At the PW91 level, a (010)-oriented CdAs surface [Pbca, #61] (11.7 Å film) (remark: doubtful: it includes the strain energy of another functional's geometry) shows a surface energy γ of 0.45 J m⁻². According to PBEsol, a (11-20)-oriented ordered Ga0.5Al0.5N surface [R3m, #160] (6.3 Å film) has a surface energy γ of 2.16 J m⁻². At the r2SCAN level, a (010)-oriented NbTaO5 surface [Cm, #8] (9.6 Å film) (remark: doubtful: it includes the strain energy of another functional's geometry) shows a surface energy γ of 0.90 J m⁻². According to PBE, a (11-20)-oriented ordered In0.5Al0.5N surface [P3m1, #156] (6.7 Å film) has a surface energy γ of 1.33 J m⁻². According to optB88-vdW, the (11-20) surface of AgAl [R-3m] (7.3 Å film) has a surface energy γ of 0.84 J m⁻². According to PET-OMAD-S (machine-learned potential), the (001) surface of TiGe2O6 [C2] (17.3 Å film) has a surface energy γ of 0.70 J m⁻². According to r2SCAN, the (100) surface of Cs3Rb3Cl3IBr2 [Cmm2] (8.7 Å film) (remark: doubtful: it includes the strain energy of another functional's geometry) has a surface energy γ of 0.16 J m⁻². According to r2SCAN, a (100)-oriented NiPtSi2 surface [Pmn2_1, #31] (7.0 Å film) (remark: doubtful: it includes the strain energy of another functional's geometry) has a surface energy γ of 1.72 J m⁻². According to PBE, the (11-20) surface of WC-type NbN [P-6m2] (7.4 Å film) has a surface energy γ of 2.84 J m⁻². At the PW91 level, a (11-20)-oriented CoPtO2 delafossite surface (7.0 Å film) (remark: doubtful: it includes the strain energy of another functional's geometry) shows a surface energy γ of 1.69 J m⁻². At the PBEsol level, a (100)-oriented HgCd2SSe2 surface [Imm2, #44] (4.3 Å film) shows a surface energy γ of 0.27 J m⁻². At the EAM (force field) level, the (11-20) surface of CuAl7 [R-3m] (7.1 Å film) shows a surface energy γ of 1.12 J m⁻². According to PET-MAD-S 1.6 (machine-learned potential), a (11-20)-oriented VLiO2 surface [R-3m, #166] (6.9 Å film) has a surface energy γ of 1.59 J m⁻². According to PBEsol, a (010)-oriented HgCdMgTe3 surface [Imm2, #44] (9.2 Å film) has a surface energy γ of 0.27 J m⁻². According to r2SCAN, a (100)-oriented W3Ge2Si4 surface [Fmm2, #42] (4.6 Å film) (remark: doubtful: it includes the strain energy of another functional's geometry) has a surface energy γ of 2.07 J m⁻². According to optB88-vdW, the (100) surface of RuVO4 [Cmmm] (9.8 Å film) (remark: doubtful: it includes the strain energy of another functional's geometry) has a surface energy γ of 1.30 J m⁻². According to PBEsol, a (111)-oriented CaF2-type CoSi2 surface (12.4 Å film) (remark: doubtful: it includes the strain energy of another functional's geometry) has a surface energy γ of 1.74 J m⁻². At the LDA level, a (11-20)-oriented CuPt-ordered In0.5Ga0.5Sb surface [R3m, #160] (4.4 Å film) shows a surface energy γ of 0.48 J m⁻². At the PBE level, a (010)-oriented C54 TiSi2 surface (6.2 Å film) shows a surface energy γ of 1.84 J m⁻². At the rSCAN level, a (100)-oriented ferroelectric orthorhombic ZrO2 surface (7.9 Å film) (remark: doubtful: it includes the strain energy of another functional's geometry) shows a surface energy γ of 1.41 J m⁻². Experiment gives ZrO2 (monoclinic, P21/c) a mean surface energy of 3.4 J/m² (surface enthalpy, anhydrous surface, averaged over facets, calorimetry on nanoparticles). According to PBE, a (100)-oriented IrTiO4 surface [Cmmm, #65] (9.6 Å film) has a surface energy γ of 1.30 J m⁻². According to PBEsol, the (100) surface of OsO2 [P42/mnm] (11.2 Å film) has a surface energy γ of 2.00 J m⁻². According to PBE, a (0001)-oriented Mo2P2O surface [R-3m, #166] (12.4 Å film) (remark: doubtful: it includes the strain energy of another functional's geometry) has a surface energy γ of 0.59 J m⁻². According to MEAM (force field), the (0001) surface of MnFe2 [P-3m1] (7.3 Å film) has a surface energy γ of 2.08 J m⁻².